formula & case & theory & remark & result \\
\hline
Si-N cleavage reaction in the SiN_x wet etch by aqueous HF (model cluster Si(OH)3-NH2) & microsolvated by 4 extra waters, 1 mol/L etchant, associative route & ωB97M-V/C-PCM//B3LYP-D4 & this method missed its lab check; ωB97M-V's Si-N barriers are far below those from measured etch rates & Gibbs energy barrier at 25 °C (largest rise from the reactants or any minimum reached first) 14.4 kJ/mol; log10 of the Eyring rate per bond in s⁻¹ (25 °C, 1 mol/L of etchant) 10.3 \\
aqueous-phase scission of the aluminum–nitrogen bond in Al(OH)2(H2O)-NH2 (a molecular model for AlN) by HF & explicit solvation by 3 further H2O, 1 mol dm⁻³ etchant, mechanism in which the metal first coordinates the new ligand & ωB97M-V/C-PCM//B3LYP-D4 & this method missed its lab check; the metal has fewer neighbors than in many solids, so may react far more easily than its film; the metal may hold too few waters; ωB97M-V's barriers on metals are below measured ones & Gibbs energy barrier at 25 °C (largest rise from the reactants or any minimum reached first) 31.8 kJ/mol; log10 of the Eyring rate per bond in s⁻¹ (25 °C, 1 mol/L of etchant) 7.2 \\
aqueous Si-N bond scission in Si(NH2)2(OH)-NH2 (a cluster representing silicon nitride) by HF in the presence of H3O⁺ & 1 M pre-complexed etchant, +3 explicit H2O, associative route, alternative to the lowest route found & ωB97M-V/SMD//B3LYP-D4 & this method missed its lab check; ωB97M-V's Si-N barriers are far below those from measured etch rates & Gibbs energy barrier at 25 °C (largest rise from the reactants or any minimum reached first) 39.2 kJ/mol \\
cleavage of SiF3-SiH2PH2 at its Si-Si bond by HF2⁻ in water, as a cluster model for phosphorus-doped silicon & microsolvated by 3 extra waters, 1 mol/L etchant, associative route & DLPNO-CCSD(T)/CBS//B3LYP-D4 plus ωB97M-V/SMD solvation & this method missed its lab check & Gibbs energy barrier at 25 °C (largest rise from the reactants or any minimum reached first) 59.7 kJ/mol; log10 of the Eyring rate per bond in s⁻¹ (25 °C, 1 mol/L of etchant) 2.3 \\
aqueous-phase reaction of HF with SiF3-SiH(SiH3)2 (Si cluster model) that breaks the Si-Si bond & microsolvated by 3 extra waters, 1 mol/L etchant, associative route & ωB97M-V/C-PCM//B3LYP-D4 & this method missed its lab check; B3LYP-D4 and ωB97M-V disagree, so the saddle may be misplaced; a lower path may exist & Gibbs energy barrier at 25 °C (largest rise from the reactants or any minimum reached first) 95.7 kJ/mol; log10 of the Eyring rate per bond in s⁻¹ (25 °C, 1 mol/L of etchant) -4.0 \\
the aqueous cleavage of the Al-P bond of AlCl2(H2O)-PH2 (a cluster model of AlP) by HCl & 3 further explicit waters, etchant at 1 mol/L, its parts already together, a path on which the metal first binds the new group & r²SCAN-D4/SMD//B3LYP-D4 & this method missed its lab check; the metal has fewer neighbors than in many solids, so may react far more easily than its film; the metal may hold too few waters; ωB97M-V's barriers on metals are below measured ones & Gibbs energy barrier at 25 °C (largest rise from the reactants or any minimum reached first) 53.6 kJ/mol; log10 of the Eyring rate per bond in s⁻¹ (25 °C, 1 mol/L of preassociated etchant) 3.4 \\
wet-chemical oxidation of the Ge-Ge bond in the germanium model cluster Ge(GeH3)2(OH)-GeH3 by aqueous H2O2 containing HF & 3 additional explicit water molecules, 1 M preassociated etchant, stepwise oxidation & LC-ωPBE-D3(BJ)/SMD//B3LYP-D4 & this method missed its lab check; ωB97M-V's barriers for Ge and SiGe are far above those from measured etch rates & Gibbs energy barrier at 25 °C (largest rise from the reactants or any minimum reached first) 157.0 kJ/mol; log10 of the Eyring rate per bond in s⁻¹ (25 °C, 1 mol/L of preassociated etchant) -14.7 \\
Si–H cleavage through NH3-assisted water attack on SiH3-H in aqueous solution & 3 additional explicit waters, etchant concentration 1 mol/L, associative mechanism, alternative to the lowest-energy path located & ωB97M-V/C-PCM//B3LYP-D4 & this method missed its lab check & Gibbs energy barrier at 25 °C (largest rise from the reactants or any minimum reached first) 95.5 kJ/mol \\
aqueous cleavage of the Si-O bond of Si(OH)3-OH by water (helped by ethylenediamine) & 3 additional explicit waters, etchant concentration 1 mol/L, associative mechanism, alternative to the lowest-energy path located & PBE0-D3(BJ)/SMD//B3LYP-D4 & this method missed its lab check & Gibbs energy barrier at 25 °C (largest rise from the reactants or any minimum reached first) 60.2 kJ/mol \\
Ge–O bond cleavage of the Ge(GeH3)3–OGeH3 cluster (native GeOx model) by HF in water & microsolvated by 3 extra waters, 1 mol/L etchant, associative route & ωB97M-V/C-PCM//B3LYP-D4 & this method missed its lab check; rough, as its top isn't a saddle & Gibbs energy barrier at 25 °C (largest rise from the reactants or any minimum reached first) 107.7 kJ/mol; log10 of the Eyring rate per bond in s⁻¹ (25 °C, 1 mol/L of etchant) -6.1 \\
the aqueous cleavage of the Si-N bond of Si(NHSiH3)2(NH2)-NHSiH3 (a cluster model of silicon nitride) by two HF & 3 further explicit waters, etchant at 1 mol/L, its parts already together, associative path & ωB97M-V/SMD//B3LYP-D4 & this method missed its lab check; ωB97M-V's Si-N barriers are far below those from measured etch rates & Gibbs energy barrier at 25 °C (largest rise from the reactants or any minimum reached first) 34.4 kJ/mol; log10 of the Eyring rate per bond in s⁻¹ (25 °C, 1 mol/L of preassociated etchant) 6.8 \\
Si–O bond-breaking reaction of the SiO2 model cluster SiF3-OSi(OH)3 with AcOH in water & 3 additional explicit waters, etchant concentration 1 mol/L, associative mechanism, alternative to the lowest-energy path located & r²SCAN-D4/SMD//B3LYP-D4 & this method missed its lab check & Gibbs energy barrier at 25 °C (largest rise from the reactants or any minimum reached first) 48.1 kJ/mol \\
breaking of the Si–N bond in the SiCN model compound Si(CH3)(OH)2-NHSiH3 by HF combined with HCl under aqueous conditions & microsolvated by 3 additional H2O, c(preassociated etchant) = 1 mol/L, associative path & ωB97M-V/C-PCM//B3LYP-D4 & this method missed its lab check; ωB97M-V's Si-N barriers are far below those from measured etch rates & Gibbs energy barrier at 25 °C (largest rise from the reactants or any minimum reached first) 25.4 kJ/mol; log10 of the Eyring rate per bond in s⁻¹ (25 °C, 1 mol/L of preassociated etchant) 8.3 \\
aqueous cleavage of the Si-Si bond of Si(NH2)3-SiH3 (a cluster model of silicon-rich nitride) by HF2⁻ & 3 additional explicit waters, etchant concentration 1 mol/L, associative mechanism, alternative to the lowest-energy path located & DLPNO-CCSD(T)/CBS//B3LYP-D4 plus ωB97M-V/SMD solvation & this method missed its lab check & Gibbs energy barrier at 25 °C (largest rise from the reactants or any minimum reached first) 85.1 kJ/mol \\
Ge–Ge scission by HF in aqueous media (germanium modeled as the Ge(GeH3)(OH)2–GeH3 cluster) & microsolvated by 4 extra waters, 1 mol/L etchant, associative route & ωB97M-V/C-PCM//B3LYP-D4 & this method missed its lab check; ωB97M-V's barriers for Ge and SiGe are far above those from measured etch rates & Gibbs energy barrier at 25 °C (largest rise from the reactants or any minimum reached first) 139.3 kJ/mol; log10 of the Eyring rate per bond in s⁻¹ (25 °C, 1 mol/L of etchant) -11.6 \\
OH⁻-mediated breaking of the Si–H bond of SiH2(NH2)–H in water (cluster model for H-rich nitride or polysilazane) & 3 additional explicit waters, etchant concentration 1 mol/L, associative mechanism, alternative to the lowest-energy path located & DLPNO-CCSD(T)/CBS//B3LYP-D4 plus ωB97M-V/SMD solvation & this method missed its lab check & Gibbs energy barrier at 25 °C (largest rise from the reactants or any minimum reached first) 71.3 kJ/mol \\
aqueous cleavage of the Ge-H bond of GeH2(GeH3)-H (a cluster model of germanium) by acid hydrolysis with H3O⁺ & direct reaction in 1 M etchant without forming an adduct, 3 extra explicit solvent waters & PBE0-D3(BJ)/SMD//B3LYP-D4 & this method missed its lab check; ωB97M-V's barriers for Ge and SiGe are far above those from measured etch rates & Gibbs energy barrier at 25 °C (largest rise from the reactants or any minimum reached first) 140.2 kJ/mol; log10 of the Eyring rate per bond in s⁻¹ (25 °C, 1 mol/L of etchant) -11.8 \\
SiH(GeH3)(OH)-H + CH3CO3H reaction in water (Si-H bond oxidation, SiGe cluster model) & multistep oxidation in 1 M etchant with 3 extra explicit solvent waters & r²SCAN-D4/SMD//B3LYP-D4 & this method missed its lab check & Gibbs energy barrier at 25 °C (largest rise from the reactants or any minimum reached first) 55.7 kJ/mol; log10 of the Eyring rate per bond in s⁻¹ (25 °C, 1 mol/L of etchant) 3.0 \\
aqueous cleavage of the Si-Si bond of SiH(OH)-SiH2 in the ring SiH(OH)(SiH2)5 (a cluster model of amorphous silicon) by water & microsolvated by 3 additional waters, in pure water, associative channel, not the lowest located & r²SCAN-D4/SMD//B3LYP-D4 & this method missed its lab check; the vibrations don't confirm a saddle & Gibbs energy barrier at 25 °C (largest rise from the reactants or any minimum reached first) 87.5 kJ/mol \\
reaction Si(SiH3)F2-SiH3 + HF2⁻ (Si-Si cleavage, aqueous, Si cluster model) & no further explicit waters, etchant at 1 mol/L, associative path & ωB97M-V/C-PCM//B3LYP-D4 & this method missed its lab check; with so few waters the barrier may be far off & Gibbs energy barrier at 25 °C (largest rise from the reactants or any minimum reached first) 61.3 kJ/mol; log10 of the Eyring rate per bond in s⁻¹ (25 °C, 1 mol/L of etchant) 2.0 \\
H3O⁺-mediated Si–O bond hydrolysis in Si(OSiH3)2F–OSiH3 (SiO2 cluster model) in aqueous solution & microsolvated by 3 extra waters, 1 mol/L etchant, associative route & LC-ωPBE-D3(BJ)/SMD//B3LYP-D4 & this method missed its lab check; probably too high, as the hydronium must stay beside the bond & Gibbs energy barrier at 25 °C (largest rise from the reactants or any minimum reached first) 86.9 kJ/mol; log10 of the Eyring rate per bond in s⁻¹ (25 °C, 1 mol/L of etchant) -2.4 \\
aqueous HF2⁻ attack on the Si-H bond of Si(SiH3)2(OH)-H, a cluster model of silicon, in the presence of NH4⁺ & microsolvated by 3 additional H2O, c(preassociated etchant) = 1 mol/L, associative path & r²SCAN-D4/SMD//B3LYP-D4 & this method missed its lab check & Gibbs energy barrier at 25 °C (largest rise from the reactants or any minimum reached first) 55.6 kJ/mol; log10 of the Eyring rate per bond in s⁻¹ (25 °C, 1 mol/L of preassociated etchant) 3.1 \\
Ge–O bond cleavage in Ge(OH)F2-OSiH3 (a cluster model of SiGe oxide) by HF in aqueous solution & microsolvated by 3 extra waters, 1 mol/L etchant, associative route & PBE0-D3(BJ)/SMD//B3LYP-D4 & this method missed its lab check; another path, with a much lower barrier, may be taken instead & Gibbs energy barrier at 25 °C (largest rise from the reactants or any minimum reached first) 37.0 kJ/mol; log10 of the Eyring rate per bond in s⁻¹ (25 °C, 1 mol/L of etchant) 6.3 \\
the aqueous oxidation of the Si-C bond of Si(OSiH3)2(OH)-CH3 (a cluster model of a low-k organosilicate) by H2O2 & 3 further explicit waters, etchant at 1 mol/L, multistep oxidation & PBE0-D3(BJ)/SMD//B3LYP-D4 & this method missed its lab check & Gibbs energy barrier at 25 °C (largest rise from the reactants or any minimum reached first) 162.3 kJ/mol; log10 of the Eyring rate per bond in s⁻¹ (25 °C, 1 mol/L of etchant) -15.6 \\
the aqueous oxidation of the Si-Si bond of SiH-Si at a corner of a ten-atom cage cut from silicon and capped with H, as on a (111) face (a cluster model of silicon) by peracetic acid with HF & 3 further explicit waters, etchant at 1 mol/L, its parts already together, an alternative to the lowest path found, one-step oxidation & r²SCAN-D4/SMD//B3LYP-D4 & this method missed its lab check & Gibbs energy barrier at 25 °C (largest rise from the reactants or any minimum reached first) 81.1 kJ/mol \\
attack of H2PO4⁻ in water that splits the Si–O bond of the anionic borosilicate glass model cluster [Si(OH)3–OB(OH)3]⁻ & microsolvated by 3 extra waters, 1 mol/L etchant, associative route & r²SCAN-D4/SMD//B3LYP-D4 & this method missed its lab check; continuum solvation is poor at so high a charge & Gibbs energy barrier at 25 °C (largest rise from the reactants or any minimum reached first) 52.1 kJ/mol; log10 of the Eyring rate per bond in s⁻¹ (25 °C, 1 mol/L of etchant) 3.7 \\
water-induced Ge–Ge bond scission in the GeH2(GeH3)-GeH3 cluster model of germanium in aqueous solution & extra explicit H2O: 4, medium: pure water, mechanism: direct with no adduct & PBE0-D3(BJ)/SMD//B3LYP-D4 & this method missed its lab check; ωB97M-V's barriers for Ge and SiGe are far above those from measured etch rates & Gibbs energy barrier at 25 °C (largest rise from the reactants or any minimum reached first) 165.8 kJ/mol; log10 of the Eyring rate per bond in s⁻¹ (25 °C, in pure water) -16.3 \\
aqueous-phase scission of the indium–oxygen bond in InCl2(H2O)-OIn(OH)2(H2O) (a molecular model for In2O3) by H3PO4 & explicit solvation by 3 further H2O, 1 mol dm⁻³ etchant, mechanism in which the metal first coordinates the new ligand & ωB97M-V/SMD//B3LYP-D4 & this method missed its lab check; the metal has fewer neighbors than in many solids, so may react far more easily than its film; the metal may hold too few waters; ωB97M-V's barriers on metals are below measured ones; forms with a further bridge, which can be much lower, were left out & Gibbs energy barrier at 25 °C (largest rise from the reactants or any minimum reached first) 36.1 kJ/mol; log10 of the Eyring rate per bond in s⁻¹ (25 °C, 1 mol/L of etchant) 6.5 \\
aqueous oxidation of the Si-H bond of Si(OH)3-H by peracetic acid with HF & 3 additional explicit solvent waters, etchant standard state 1 mol/L, etchant pieces together from the start, non-lowest alternative, multistep oxidation & ωB97M-V/SMD//B3LYP-D4 & this method missed its lab check & Gibbs energy barrier at 25 °C (largest rise from the reactants or any minimum reached first) 105.0 kJ/mol \\
wet-etch step in which aqueous HF2⁻ breaks the Hf-O bond of the HfO2 cluster model Hf(OH)3-OHf(OH)3 & explicit solvation by 4 further H2O, 1 mol dm⁻³ etchant, mechanism in which the metal first coordinates the new ligand & ωB97M-V/SMD//B3LYP-D4 & this method missed its lab check; the metal has fewer neighbors than in many solids, so may react far more easily than its film; the metal may hold too few waters; ωB97M-V's barriers on metals are below measured ones; forms with a further bridge, which can be much lower, were left out & Gibbs energy barrier at 25 °C (largest rise from the reactants or any minimum reached first) 55.6 kJ/mol; log10 of the Eyring rate per bond in s⁻¹ (25 °C, 1 mol/L of etchant) 3.0 \\
Si(NH2)(OH)2-NHSiH3 + NH4⁺/HF2⁻ reaction in water (Si–N cleavage, silicon nitride cluster model) & 3 additional explicit solvent waters, etchant standard state 1 mol/L, etchant pieces together from the start, second alternative route, associative & ωB97M-V/SMD//B3LYP-D4 & this method missed its lab check; ωB97M-V's Si-N barriers are far below those from measured etch rates & Gibbs energy barrier at 25 °C (largest rise from the reactants or any minimum reached first) 61.3 kJ/mol \\
Si-H bond of Si(SiH3)F2-H, a model cluster for silicon, oxidized by aqueous H2O2 in the presence of HF & 3 additional explicit water molecules, 1 M preassociated etchant, stepwise oxidation & ωB97M-V/SMD//B3LYP-D4 & this method missed its lab check & Gibbs energy barrier at 25 °C (largest rise from the reactants or any minimum reached first) 84.9 kJ/mol; log10 of the Eyring rate per bond in s⁻¹ (25 °C, 1 mol/L of preassociated etchant) -2.1 \\